Crystal & Space group & Case & Functional & Remark & Result & experiment \\
\hline
AgTaWO6 & Ima2, No. 46 & - & G0W0@r2SCAN & - & one-shot GW band gap 4.11 eV & - \\
Sc4SeS5 & Cm & - & r²SCAN & - & calculated energy band gap 0.16 eV & - \\
(110)-oriented ZrNb2N surface & P4/nmm, No. 129 & - & r²SCAN & - & work function 3.84 eV & - \\
(11-20)-oriented Ti3Se4 surface & P63/m, No. 176 & - & r²SCAN & - & r²SCAN ΔE_ads(H) -0.55 eV & - \\
NaMnCrF6 & P321 & - & a learned potential, on slabs that it relaxed and DFT didn't & - & average surface energy of the equilibrium crystal shape from slabs relaxed with a machine-learned potential rather than DFT 0.67 J m⁻²; relative area of the predominant {hkl} family on the equilibrium crystal shape (ECS), from MLIP-optimized slabs without DFT reoptimization 47 %; equilibrium crystal shape (ECS) flatness (slabs relaxed by ML potential, not DFT) 1.45; elongation of the Wulff construction from slabs optimized with a machine learning interatomic potential but not with DFT 1; ECS sphericity from MLFF-relaxed slabs without DFT relaxation 0.93 & - \\
Sc4InN3 & P63/mmc & - & r²SCAN & - & mass per unit volume 4.93 g/cc; E_hull (compound itself excluded from the hull) -2 meV/atom; cohesive energy (E_coh) 5.88 eV atom⁻¹; total density of states (TDOS) at EF 0.24 per eV per atom & - \\
PrLuO3 perovskite & - & - & HSE & 4f levels left out & calculated minimum direct energy gap 6.17 eV; calculated SOC-corrected band gap 6.01 eV & - \\
Ti3GeO8 & Immm, No. 71 & - & HSEsol & - & E_f -2.89 eV atom⁻¹ & - \\
Pu6ZrO12 & R-3, No. 148 & - & r²SCAN & - & net magnetization 1.47 μB/atom & - \\
Hf5TiC5 & C2/m & - & r²SCAN & - & mass per unit volume 11.46 g/cc; E_hull (compound itself excluded from the hull) 94 meV/atom; cohesive energy (E_coh) 7.72 eV atom⁻¹; total density of states (TDOS) at EF 0.29 per eV per atom & - \\
Zr4AlC3 & P63/mmc, No. 194 & fluorine interstitial defect & r²SCAN & - & F–host binding energy for a single guest atom 4.11 eV; ΔV on adding one F atom 2.4 Å^3; total magnetic moment of the cell with one extra F atom relative to the pristine cell 0.00 Bohr magnetons & - \\
CuMnTe4 & P2/m & - & r2SCAN+rVV10 & - & E_f -0.19 eV atom⁻¹ & - \\
Cu3Au-type MgPt3 & - & - & GGA-PBEsol & - & net magnetization 0.00 μB/atom & - \\
BeZnSi2As4 & I-4 & - & r2SCAN+rVV10 & - & bulk modulus K 82 GPa & - \\
Sr4ZrO6 & R-3c, No. 167 & - & r2SCAN+U, at the ground state's structure & - & estimated energy separation from the Ce³⁺ 5d state to the conduction band minimum 0.84 eV & - \\
(11-20)-oriented Zr2RuGa3 surface & P63/mmc, No. 194 & slab: large & RPBE & - & RPBE-calculated oxygen adsorption energy ΔE_O* -2.551 eV & - \\
BaW2TeO9 & P21, No. 4 & - & r²SCAN & - & mass per unit volume 7.02 g/cc; E_hull (compound itself excluded from the hull) 8 meV/atom; cohesive energy (E_coh) 5.81 eV atom⁻¹ & - \\
Ti15VS32 & C2/m & - & r2SCANh & the magnetic order is undecided & maximum on-site magnetic moment 0.96 Bohr magnetons; saturation magnetisation μ_0M_s 0.01 T & - \\
Co3Ta4Se12 & P-1, No. 2 & - & r2SCAN+rVV10 & - & volume 21.1 Å³ per atom & - \\
TaOsB & Pmma, No. 51 & - & r2SCAN+rVV10 & - & elastic shear modulus 143 GPa; Young's modulus 375 GPa & - \\
Hf3GeO8 & I-42m, No. 121 & silver interstitial defect & the study of a defect (r2SCAN, against HSE06's band edges) & - & ΔEf of the defect at midgap under optimal growth conditions for its formation 5.70 eV; formation energy of the interstitial with the Fermi level at midgap, referenced to the pure element 5.70 eV & - \\
Zr6C2N & P42/mnm & neutral N vacancy & r²SCAN & - & total magnetic moment change ΔM upon vacancy formation 0.00 Bohr magnetons & - \\
SrAg2GeS4 & I222 & - & r2SCAN+rVV10 & - & volume 22.1 Å³ per atom & - \\
CuGaSeS & I212121 & P on S's site & r2SCAN, against HSE06's band edges & - & ionization energy of the deepest defect level, measured from the nearer band edge 0.15 eV; dopant acceptor level above the VBM 0.15 eV & - \\
Fe6Ga5 & C2/m & (10-1) surface & r²SCAN & - & γ_surf 1.65 J m⁻² & - \\
BaCuBr3 & P21/c & - & r2SCAN+rVV10 & - & elastic shear modulus 10 GPa; Young's modulus 27 GPa & - \\
(11-2)-oriented Na2CuF4 surface & P21/c, No. 14 & - & r²SCAN & - & γ_surf 0.46 J m⁻² & - \\
Ho2O3 & P-3m1 & - & HSE & 4f levels left out & calculated energy band gap 5.83 eV & Ho2O3 (Ia-3): band gap 5.3 eV \\
Ba6Mo3SeO18 & R3, No. 146 & - & HSE & - & volume 14.8 Å³ per atom & - \\
CoNiSi & Pnma, No. 62 & - & r²SCAN & - & lowest E_f (antisite pair) -0.05 eV & - \\
spinel ZnSc2O4 & - & hydrogen interstitial defect & derived from the study of a defect (r2SCAN, against HSE06's band edges), and from the study of self-trapping (r2SCAN, with the carrier's self-interaction removed) & - & reaction energy for replacement of a hole by a proton -1.52 eV & - \\
Sr8V6O19 & C2/m, No. 12 & - & r²SCAN & the magnetic order is undecided & net magnetization 0.24 μB/atom & - \\